{"compound": "gaseous Rh(hfac)(CO)⁻", "system": "doublet, anion of: carbonyl(hexafluoroacetylacetonato)rhodium", "method": "ωB97X-D3(BJ)", "shortest distance from the central rhodium atom to a ligand oxygen atom [Å]": 2.172, "largest Rh–O separation between centre and ligand [Å]": 2.370, "distance from central Rh to ligand C [Å]": 1.800, "smallest ∠(C–Rh–O) [°]": 107, "largest angle subtended at Rh by C and O [°]": 171, "∠O–Rh–O [°]": 82}
{"compound": "gaseous Rh(thd)(CO)⁻", "system": "doublet, anion of: carbonyl(2,2,6,6-tetramethyl-3,5-heptanedionato)rhodium", "method": "ωB97X-D3(BJ)", "shortest distance from the central rhodium atom to a ligand oxygen atom [Å]": 2.155, "largest Rh–O separation between centre and ligand [Å]": 2.315, "distance from central Rh to ligand C [Å]": 1.792, "smallest ∠(C–Rh–O) [°]": 107, "largest angle subtended at Rh by C and O [°]": 171, "∠O–Rh–O [°]": 82}
{"compound": "Rh(111) under a methylated silica monolayer that faces it with 4 metal-bound oxygens per Si8O12 cell", "system": "a model of a low-k dielectric", "method": "r²SCAN+rVV10", "remark": "an idealized interface", "d_min(Rh-O) [Å]": 2.13, "d_min(Rh-Si) [Å]": 3.25, "work function including the monolayer's own dipole [eV]": 3.89, "Bader charge of the monolayer per cell [e]": -2.25}